- Rb3RhH6 (Fm-3m): LDA G_VRH 17.31 GPa, Hill-averaged Young's modulus 43.42 GPa, second-order elastic constant C11 61.18 GPa, second-order elastic constant C12 13.52 GPa, second-order elastic constant C44 13.95 GPa
- C2N2Se3 (Pnma): rVV10 G_VRH 6.72 GPa, Hill-averaged Young's modulus 17.44 GPa, Poisson's ratio from the Hill-averaged bulk and shear moduli 0.298
- KCuF6 (R-3): PET-MAD-S 1.6 (machine-learned potential) G_VRH 7.63 GPa, Hill-averaged Young's modulus 20.69 GPa, second-order elastic constant C11 42.01 GPa, second-order elastic constant C12 16.86 GPa, second-order elastic constant C13 12.29 GPa, second-order elastic constant C33 48.71 GPa
- Co3Ag7 (C2/m): MACE-MPA-0 (machine-learned potential) G_VRH 29.86 GPa, Hill-averaged Young's modulus 81.38 GPa, Poisson's ratio from the Hill-averaged bulk and shear moduli 0.363, polycrystalline P-wave velocity 3.806 km/s, vt (polycrystal) 1.767 km/s, θD^el 234.2 K
- TiCu3Al (Cmcm): MACE-MPA-0 (machine-learned potential) G_VRH 52.31 GPa, Hill-averaged Young's modulus 139.2 GPa, Poisson's ratio from the Hill-averaged bulk and shear moduli 0.331, polycrystalline P-wave velocity 5.593 km/s, vt (polycrystal) 2.814 km/s, θD^el 396.1 K
- WAs2 (Cmc21): PET-MAD-S 1.6 (machine-learned potential) G_VRH 104.8 GPa, Hill-averaged Young's modulus 255.1 GPa, energy relative to the C2/m phase 52.72 meV/atom, Poisson's ratio from the Hill-averaged bulk and shear moduli 0.217, polycrystalline P-wave velocity 5.195 km/s, vt (polycrystal) 3.125 km/s
- Ni2AgSn2 (P3m1): PET-OMat-S (machine-learned potential) G_VRH 39.92 GPa, Hill-averaged Young's modulus 106.5 GPa, second-order elastic constant C11 162.8 GPa, second-order elastic constant C12 93.80 GPa, second-order elastic constant C13 70.41 GPa, second-order elastic constant C33 170.9 GPa
- Cu2ZnSnS2Se2 (Fmm2): r2SCAN G_VRH 29.03 GPa, Hill-averaged Young's modulus 76.57 GPa, Poisson's ratio from the Hill-averaged bulk and shear moduli 0.319, polycrystalline P-wave velocity 4.591 km/s, vt (polycrystal) 2.369 km/s, θD^el 284.5 K
- Pd8AgAu (P2/m), lattice parameters set to Cu8AgAu values: PET-OMat-S (machine-learned potential) G_VRH 84.58 GPa, Hill-averaged Young's modulus 235.6 GPa, Poisson's ratio from the Hill-averaged bulk and shear moduli 0.393, polycrystalline P-wave velocity 5.748 km/s, vt (polycrystal) 2.417 km/s, θD^el 343.8 K
- Zn2SeTe (Cm): PET-OMat-S (machine-learned potential) G_VRH 22.53 GPa, Hill-averaged Young's modulus 58.24 GPa, max. Γ phonon freq. (computed cell) 199.8 cm^-1, Poisson's ratio from the Hill-averaged bulk and shear moduli 0.293, polycrystalline P-wave velocity 3.820 km/s, vt (polycrystal) 2.068 km/s
- ZrPb2 (Fddd): SevenNet-l3i5 (machine-learned potential) G_VRH 23.26 GPa, Hill-averaged Young's modulus 62.47 GPa, Poisson's ratio from the Hill-averaged bulk and shear moduli 0.343, polycrystalline P-wave velocity 3.102 km/s, vt (polycrystal) 1.518 km/s, θD^el 167.7 K
- Fe8Co4SiGe3 (P-43m): SevenNet-l3i5 (machine-learned potential) G_VRH 36.63 GPa, Hill-averaged Young's modulus 102.6 GPa, second-order elastic constant C11 183.0 GPa, second-order elastic constant C12 166.5 GPa, second-order elastic constant C44 86.52 GPa, Poisson's ratio from the Hill-averaged bulk and shear moduli 0.401